Simulation summary

| formula | case | theory | remark | result |
|---|---|---|---|---|
| pseudomorphic Si0.75Ge0.25 on Si(001) | Ge atom (bonded to 4 Si at 2.39 to 2.42 Å; 3.8 Å from the defect's centre; 6.2 Å into the Si0.75Ge0.25 from the other interface) at a Ge vacancy (charge -1; spin moment 1 μB; 7.6 Å into the Si0.75Ge0.25 from the interface) in a stack | PBEsol ΔSCF on HSE06 geometries | atoms' shifts narrowly missed their lab check; one small model of the interface | Ge 2p initial-state shift with respect to the average binding energy in the interior of the Si0.75Ge0.25 without the defect -0.25 eV; contribution of final-state effects to the germanium 2p XPS peak shift from the mean position inside the Si0.75Ge0.25 without the defect -0.04 eV |
| pseudomorphic Si0.5Ge0.5/Si(001) | Ge atom (bonded to 2 Si at 2.40 to 2.41 Å and 2 Ge at 2.43 to 2.44 Å; 3.9 Å from the defect's centre; 4.9 Å into the Si0.5Ge0.5 from the interface) at a Si vacancy (charge -1; spin moment 1 μB; 2.1 Å into the Si0.5Ge0.5 from the interface) in a stack | PBEsol ΔSCF on HSE06 geometries | atoms' shifts narrowly missed their lab check; one small model of the interface | Ge 2p initial-state shift with respect to the average binding energy in the interior of the Si0.5Ge0.5 without the defect -0.21 eV; contribution of final-state effects to the germanium 2p XPS peak shift from the mean position inside the Si0.5Ge0.5 without the defect -0.05 eV |